Computed values

We ran r2SCAN+rVV10 on CuLuTe₂ [P3m1] and found that its ρ is 7.63 g/cc, its E_compound − E_competing phases is 37 meV per atom and its crystal binding energy relative to isolated atoms is 4.39 eV atom⁻¹.